crystal  symmetry  system  method  remark  result
Cs2NaTlF6  Fm-3m  O substituting for F, 4.17% O  r²SCAN  -  M$_{tot}$ per cell 1 μB; max. atomic spin moment m$_s$ 0.922 μB
InAl3P2As2  Amm2  neutral As vacancy (next to 2 Al and 2 In), 32-atom cell  r²SCAN  -  M$_{tot}$ per cell 0.999 μB; max. atomic spin moment m$_s$ 0.080 μB
rhombohedral sodium metathioborate  R$\bar{3}$c  Sb$_\text{S}$ center (2-fold site), substitution level 1/24  r²SCAN+D3(BJ)-ATM  -  M$_{tot}$ per cell 1 μB; max. atomic spin moment m$_s$ 0.183 μB
cubic potassium bismuthate  Pn$\bar{3}$  V$_\text{K}^{0}$ center (3-fold site), 60-site supercell  DFT-LDA  doubtful: the moment doesn't fit the electron count, so bands are partly filled on this k-mesh  M$_{tot}$ per cell 0.799 μB; max. atomic spin moment m$_s$ 0.035 μB
cubic yttrium oxide  Ia$\bar{3}$  Pd$_\text{Y}$ center (site 1 of 2), substitution level 1/16  GGA-PBEsol  -  M$_{tot}$ per cell 1 μB; max. atomic spin moment m$_s$ 0.505 μB
CsK2Br3  P-3m1  Se substituting for Br (next to 6 K), 1 in 12  vdW-DF-cx  -  M$_{tot}$ per cell 1 μB; max. atomic spin moment m$_s$ 0.896 μB
orthorhombic Cd$_2$MgTe$_6$Zn$_3$  Pmm2  V$_\text{Zn}^{0}$ center (site 2 of 3), 24-site supercell  r²SCAN+D3(BJ)-ATM  doubtful  M$_{tot}$ per cell 0.191 μB; max. atomic spin moment m$_s$ 0.053 μB
rhombohedral F$_6$PdSr  R$\bar{3}$  V$_\text{Pd}^{0}$ center, 32-site supercell  r²SCAN  -  M$_{tot}$ per cell 4 μB; max. atomic spin moment m$_s$ 0.656 μB
monoclinic MnO$_4$Ti  P2$_1$/c  V$_\text{O}^{0}$ center (next to 2 Mn and 1 Ti), 36-site supercell  r²SCAN  -  M$_{tot}$ per cell 0.000 μB; max. atomic spin moment m$_s$ 3.194 μB
monoclinic GeHfN$_2$O  Cm  C$_\text{N}$ center (next to 2 Ge and 1 Hf), substitution level 1/14  r²SCAN  -  M$_{tot}$ per cell 1 μB
wurtzite CdSe  P63mc  Cr substituting for Cd, 1 in 18  DD-RSH-CAM  -  M$_{tot}$ per cell 4 μB; max. atomic spin moment m$_s$ 3.733 μB
orthorhombic Fe$_2$HfO$_6$Pb  Amm2  H$_\text{O}$ center (next to 1 Fe and 1 Hf), x_H = 16.7%  PBEsol+SOC  not the ground state  M$_{tot}$ per cell 8.992 μB; max. atomic spin moment m$_s$ 3.817 μB; maximum absolute local orbital moment 0.029 μB
orthorhombic strontium stannate  Pnma  Ag$_\text{Sr}$ center, substitution level 1/8  r²SCAN+D3(BJ)-ATM  -  M$_{tot}$ per cell 1 μB; max. atomic spin moment m$_s$ 0.373 μB
D019 Co$_3$W  P6$_3$/mmc  vanadium replacing Co, substitution level 1/18  r²SCAN  doubtful  M$_{tot}$ per cell 10.27 μB
monoclinic AgAs$_2$CsSi  C2/m  V$_\text{Ag}^{0}$ center, 30-site supercell  DD-RSH-CAM  doubtful  M$_{tot}$ per cell 1 μB
rhombohedral FHNiO  R3m  V$_\text{H}^{0}$ center, 28-site supercell  LDA+U  -  M$_{tot}$ per cell 15 μB; max. atomic spin moment m$_s$ 1.829 μB
orthorhombic ordered Mg$_{2.5}$Zn$_{0.5}$N$_2$  Pmmn  Si$_\text{N}$ center (6-fold site), substitution level 1/16  TASK  -  M$_{tot}$ per cell 0.974 μB; max. atomic spin moment m$_s$ 0.200 μB
YScN2  P-3m1  neutral N vacancy (next to 3 Sc and 3 Y), 48-atom cell  r²SCAN  doubtful  M$_{tot}$ per cell 0.000 μB; max. atomic spin moment m$_s$ 0.000 μB
tetragonal Ca$_2$N$_2$Zn  I4/mmm  Cu$_\text{Zn}$ center, substitution level 1/5  mBJ  doubtful  M$_{tot}$ per cell 0.000 μB; max. atomic spin moment m$_s$ 0.000 μB
orthorhombic MoSe$_4$V  Pmma  Se$_\text{V}^{0}$ center, 24-site supercell  DFT-LDA  doubtful  M$_{tot}$ per cell 0.002 μB
triclinic BiSSbTe$_2$  P1  V$_\text{Sb}^{0}$ center (6-fold site), 30-site supercell  r²SCAN+D4  doubtful: the moment doesn't fit the electron count, so bands are partly filled on this k-mesh  M$_{tot}$ per cell 1.658 μB; max. atomic spin moment m$_s$ 0.230 μB
Ga2GeO5  Pnnm  C substituting for Ga (5-fold site), 1 in 8  GGA-PBEsol  doubtful  M$_{tot}$ per cell 0.500 μB; max. atomic spin moment m$_s$ 0.084 μB
orthorhombic Au$_4$S$_3$Tl$_2$  Pmmn  S$_\text{Au}^{0}$ center (site 1 of 2), 36-site supercell  r²SCAN  -  M$_{tot}$ per cell 1 μB; max. atomic spin moment m$_s$ 0.242 μB
monoclinic AuNaO$_8$S$_2$  P2$_1$/c  S$_\text{Au}^{0}$ center, 48-site supercell  WC  -  M$_{tot}$ per cell 1 μB; max. atomic spin moment m$_s$ 0.556 μB